crystal & symmetry & case & theory & result \\
\hline
orthorhombic Sb2Se3 & Pnma & interstitial W & r2SCAN+rVV10 & distance from the W atom to its nearest neighbour, Se (charge +6) 2.31 Å; distance from the W atom to its nearest neighbour, Se (charge +5) 2.30 Å; distance from the W atom to its nearest neighbour, Se (charge +4) 2.38 Å; distance from the W atom to its nearest neighbour, Se (charge +3) 2.53 Å; distance from the W atom to its nearest neighbour, Se (charge 0) 2.27 Å; distance from the W atom to its nearest neighbour, Se (charge -1) 2.46 Å \\
rock salt PbSe & - & W$_{Pb}$ & HSE06 hybrid DFT & distance from the W atom to its nearest neighbour, Se (charge +4) 2.50 Å; displacement of the W atom from the lattice site (charge +4) 0.01 Å; distance from the W atom to its nearest neighbour, Se (charge +3) 2.57 Å; displacement of the W atom from the lattice site (charge +3) 0.01 Å; distance from the W atom to its nearest neighbour, Se (charge +2) 2.60 Å; displacement of the W atom from the lattice site (charge +2) 0.04 Å \\